Computed values

Calculations on randomly placed Al atoms on Ta sites in Ta2N (space group P-3m1) (3.0 per 100 lattice sites, or 5% of the Ta sites) with PBEsol yield a density ρ of 15.3 g/cm^3 and a relative volume difference from the pristine crystal with the same number of sites (uncertain by 0.5 percentage points or more) of -0.8 %.